Computed values

We ran WC on strontium hafnium oxide [Imma, No. 74] ((001) in-plane biaxial strain of -3%) and found that its effective mass of electrons is 0.55 mₑ.
When Ge2 Hf1 O8 Zr1 [I-4, No. 82] is calculated with r2SCAN, the effective mass of electrons is 1.04 mₑ.
When chalcopyrite CuBS2 is calculated with PBEsol, the effective mass of electrons is 0.44 mₑ.
When Mg5 O6 Zn1 [C2/m, No. 12] ((010) in-plane biaxial strain of -1.5%) is calculated with PBE, the effective mass of electrons is 0.33 mₑ.
When Bi1 Hf1 Li1 O6 Sr1 [F-43m, No. 216] is calculated with optB88-vdW, the effective mass of electrons is 0.36 mₑ.
When Ag2 Cu1 Li1 Lu4 S8 [Cm, No. 8] ((001) in-plane biaxial strain of -2.25%) is calculated with PBEsol+D3(BJ) (remark: doubtful), the effective mass of electrons is 0.81 mₑ.
When HgSO4 [F-43m] is calculated with WC, the effective mass of electrons is 0.44 mₑ.
When Ag2GaAlO4 [P-3m1] is calculated with PBEsol, the effective mass of electrons is 0.40 mₑ.
We ran PBE on Br1 Cu1 Hg1 S1 [Pmma, No. 51] and found that its effective mass of electrons is 0.27 mₑ.
We ran LDA on Al1 As1 In1 P1 [R3m, No. 160] ((0001) in-plane biaxial strain of -0.5%) and found that its effective mass of electrons is 0.08 mₑ.
When MgZn2O3 [P3m1] (at 16 GPa) is calculated with rev-vdW-DF2, the effective mass of electrons is 0.23 mₑ.
When ilmenite-type sodium metaniobate [R-3, No. 148] is calculated with GLLB-SC (remark: doubtful), the effective mass of electrons is 2.52 mₑ.
When Al4 Mg1 O8 Zn1 [F-43m, No. 216] is calculated with PBE, the effective mass of electrons is 0.36 mₑ.
When Cd1 Ge1 O4 Sn2 [Cm, No. 8] (at a pressure of 2 GPa) is calculated with rev-vdW-DF2, the effective mass of electrons is 0.88 mₑ.
When ordered Ge1.5Si1.5N4 [P-6, No. 174] ((0001) in-plane biaxial strain of +1.5%) is calculated with PBEsol, the effective mass of electrons is 0.36 mₑ.
When C4 Fe3 Ru1 [R3, No. 146] is calculated with LDA (remark: doubtful: the gap is so narrow that the bands may be inverted), the effective mass of electrons is 1.26 mₑ.